DFT results

Crystal; Space group; Case; Theory; Remark; Result
cyclo-CH(SiI)CHCHCHCH adsorbed on the Ni/Si-terminated NiSi(111) surface; -; -; r2SCAN+rVV10//rev-vdW-DF2; the same calculation in rev-vdW-DF2 missed its lab check; formation energy (against HI(g), SiH4(g), CH4(g) and H2(g)) 3.61 eV
gas-phase dissociation SnEtCl3⁻ → SnEtCl2⁻ + Cl; -; -; ωB97M-V//ωB97X-D3(BJ); not checked against measurements; dissociation energy at 0 K 2.43 eV
wurtzite-phase ZnO(0001) layer between two iridium (111) contacts held at the same potential; -; 8 cation layers thick, fcc Ir strained to match the film, abrupt interfaces, single domain; LDA on r2SCAN+rVV10 geometries; "not checked against measurements; carriers spilled into the film in r2SCAN+rVV10, so barriers and fields reflect a pinned band edge, not the interface"; out-of-plane electric field in the film (negative if it opposes the polarization) 4.4 MV/cm
Al(CH3)Cl2 adsorbed on Al-terminated Al3Ti(110); -; -; detailed balance with unit sticking on optB88-vdW//rev-vdW-DF2; the same calculation in rev-vdW-DF2 missed its lab check on binding energies; "log10 of the desorption rate constant in s⁻¹ (200 °C) -1.0; log10 of the desorption rate constant in s⁻¹ (300 °C) 2.1; log10 of the desorption rate constant in s⁻¹ (400 °C) 4.2"
AlNi; Pm-3m; biaxial tension, εxx = εyy, σzz = 0, z ⊥ (100); DFT-r2SCAN; -; "distance between the Ni-Ni neighbours that the load stretches most (at 0% biaxial strain) 2.860 Å; distance between the Ni-Ni neighbours that the load stretches most (at 0.8% biaxial strain) 2.883 Å; distance between the Ni-Ni neighbours that the load stretches most (at 2% biaxial strain) 2.918 Å; distance between the Ni-Ni neighbours that the load stretches most (at 4% biaxial strain) 2.975 Å; distance between the Ni-Ni neighbours that the load stretches most (at 6% biaxial strain) 3.032 Å"
amorphous InGaZnO4 of low density (4.75 g/cm³); -; "O atom (bonded to 2 In and 1 Zn; 3.27 Å from the defect) at interstitial H (charge -1; as H on metal; nearest metals In at 1.7 Å, In at 3.0 Å, Ga at 3.2 Å, In at 3.3 Å and Zn at 3.6 Å)"; DFT-r2SCAN; "not checked against measurements; a learned potential made the glass; usually not the lowest form at this charge; without the cell's charged background, about 0.2 eV higher per unit of positive charge; with the core hole its sign may differ"; "initial-state O 1s binding-energy shift (relative to its element's mean in the defect-free film) -0.35 eV; initial-state O 1s binding-energy shift (relative to the same atom without the defect) -0.06 eV"
the gas-phase ion-pair formation e⁻ + ZrCl2(OiPr) → ZrCl(OiPr)⁺ + Cl⁻ + e⁻; -; -; B2GP-PLYP-D3(BJ)//ωB97X-D3(BJ); not checked against measurements; thermochemical threshold energy at 0 K 8.16 eV
amorphous multicomponent oxide with In, Ga and Zn cations in a mole ratio of 4:1:1; -; Zn atom (bonded to 3 O at 1.82 to 1.94 Å), pristine structure from quench run 2; r2SCAN with semicore states; "such values missed their lab check; a learned potential made the glass"; quadrupole coupling C_Q of ⁶⁷Zn 58.1 MHz
the gas-phase dissociative electron attachment e⁻ + WSF2 → WSF⁻ + F; -; -; CCSD(T)//ωB97X-D3(BJ); "not checked against measurements; a ground state's spin is unsure"; thermochemical threshold energy at 0 K 4.03 eV
clean (0001) surface of ruthenium; -; "reaction Hf(NEtMe)4 → C12H31HfN4* + H* (by C-H scission; Hf(NEtMe)4 = tetrakis(ethylmethylamido)hafnium) at a full inhibitor layer of (dimethylamino)trimethylsilane (bound by SiMe3(NMe2) → SiC5H14N* + ½ H2; 1.9 per nm²), 1.57 nm² supercell"; optB88-vdW//r2SCAN+rVV10; "not checked against measurements; the inhibitors move aside, over an unknown barrier"; reaction energy (from the separated reactants to the adsorbed products) -0.80 eV
polar orthorhombic (Pca21) HfO2 with In on 18.8% of the cation sites and compensating vacancies on 4.69% of the O sites; -; stress-free, one quasi-random Hf26In6O61 cell, uniform polarization reversal with oxygen crossing the cation planes, through Pbcm; HSE06 on r2SCAN+rVV10 geometries; -; computed band gap (at the transition state) 4.0 eV
gas-phase dissociation ZnMe(OSiMe3)⁺ → Zn(OSiMe3)⁺ (rearranged) + CH3; -; -; ωB97M-V//ωB97X-D3(BJ); not checked against measurements; dissociation energy at 0 K 0.56 eV
sinoite (Si2N2O); -; substitutional F on the O site adjacent to a N monovacancy, charge -1, spin 1/2, about C1 symmetry, nucleus: N with 3 Si at 1.69 to 1.82 Å, 1.82 Å from the atom with the most spin; PBEsol on HSE06 geometries; -; "isotropic ¹⁴N hyperfine coupling a 25.1 MHz; axial ¹⁴N hyperfine coupling b (A∥ = a + 2b) 1.92 MHz; quadrupole coupling eQVzz/h of ¹⁴N -1.89 MHz; net spin on the atom (in its Voronoi cell) 0.050 electrons"
the reaction CH3Br* → CH3* + Br* on Mo(321); -; -; optB88-vdW//rev-vdW-DF2; the same calculation in rev-vdW-DF2 missed its lab check; "activation barrier from the adsorbed reactant 0.08 eV; energy of the transition state relative to the gas-phase reactant -0.96 eV"
P42/nmc tetragonal Hf0.5Zr0.5O2:(Al,F), Al on 3.12% of cation sites, F on 1.56% of anion sites; -; stress-free, Zr16Hf15AlO63F SQS supercell, one configuration; DFT-PBEsol; not checked against measurements; "shortest edge of the pseudocubic cell 5.053 Å; middle edge of the pseudocubic cell 5.054 Å; longest edge of the pseudocubic cell 5.175 Å"
product complex for the gas-phase silylation reaction Rh(CH2CHCH2)3 + SiH4 → Rh(CH2CHCH2)2(SiH3) + CH3CHCH2; -; multiplicity: singlet; ωB97M-V//ωB97X-D3(BJ); not checked against measurements; enthalpy at 298 K relative to the separated reactants -81.7 kJ/mol
TiN(111), with a full layer of O in the places of the next N, and H on one O in three; -; "reaction O-H* + Hf(NMe2)4 → O-Hf(NMe2)3* + HNMe2 (Hf(NMe2)4 = tetrakis(dimethylamido)hafnium) at a full inhibitor layer of trimethoxy(propyl)silane (bound by Si(nPr)(OMe)3 + H* → SiC5H13O2* + CH4O; 1.8 per nm²), less one molecule per cell,, 1.62 nm² cell, gas at 10 Pa"; transition-state theory on rev-vdW-DF2//r2SCAN+rVV10; "not checked against measurements; an upper limit; other bonds change too; with estimated vibrations"; "log10 of the net rate per site in s⁻¹, ignoring competing reactions (150 °C) 4.1; log10 of the net rate per site in s⁻¹, ignoring competing reactions (250 °C) 4.1; log10 of the net rate per site in s⁻¹, ignoring competing reactions (350 °C) 4.0"
clean (0001) surface of cobalt; -; "reaction Ru(EtCp)2 → C14H17Ru* + H* (by C-H scission; Ru(EtCp)2 = bis(ethylcyclopentadienyl)ruthenium) at a full inhibitor layer of aniline (bound by aniline → C6H6N* + ½ H2; 2.0 per nm²), less one molecule per cell,, 1.47 nm² supercell"; r2SCAN+rVV10; not checked against measurements; reaction energy (from the separated reactants to the adsorbed products) -1.60 eV
a-Si3N4 slab terminated by NH2 (4.3 nm⁻²) and NH (4.3 nm⁻²); -; "reaction [C11H19O2]* + MoCl5 → Cl* + [C11H19O2]MoCl4 at a full inhibitor layer of 2,2,6,6-tetramethyl-3,5-heptanedione (enol) (bound by Hthd + NH2* → C11H19O2* + NH3; 1.7 per nm²), less one molecule per cell,, 1.16 nm² supercell"; optB88-vdW//r2SCAN+rVV10; "not checked against measurements; its edge-sharing tetrahedra may be unusually reactive; its electronic state is in doubt; one patch of a glass that a learned potential made; the reference layer relaxed to a lower form; the slab has a lower form"; reaction energy (from the separated reactants to the adsorbed products) -0.49 eV
gaseous InHF2; -; name: difluorohydridoindium; ωB97X-D3(BJ); -; "Hirshfeld charge on the In atom 0.80 e; Hirshfeld charge on the H atom -0.07 e; Hirshfeld charge on each F atom -0.36 e"
gas-phase dissociative ionization e⁻ + Ru(dmbd)(CO)3 → Ru(dmbd)(CO)2⁺ + CO + 2 e⁻; -; dmbd: 2,3-dimethylbutadiene; ωB97M-V//ωB97X-D3(BJ); "not checked against measurements; far from the other functionals"; thermochemical threshold energy at 0 K 8.37 eV
reaction Ir(MeCp)(cod)(g) + 7 N2H4(g) → Ir(s) + 14 HCN(g) + 33/2 H2(g); -; cod: 1,5-cyclooctadiene; CCSD(T) with measured sublimation enthalpies; -; reaction enthalpy at 298 K 10.33 eV
reaction SiBr* → Br* + Si* on Si-terminated C49-TiSi2(021) (axes a < c < b); -; -; rev-vdW-DF2; -; "Si-Br distance in the transition state (breaking bond) 2.79 Å; magnitude of the transition state's imaginary frequency (rigid slab) 50 cm-1; net Bader charge on the adsorbate in the transition state -0.59 e; zero-point correction to the forward barrier -0.01 eV"
gas-phase reaction SiF3(OEt) → SiF2(OEt) + F; -; -; a collision-limit estimate on r2SCAN-D4//PBE0-D3(BJ); not checked against measurements; "log10 of an upper bound on the high-pressure rate constant in s⁻¹ (200 °C) -55.4; log10 of an upper bound on the high-pressure rate constant in s⁻¹ (300 °C) -42.6; log10 of an upper bound on the high-pressure rate constant in s⁻¹ (400 °C) -33.6"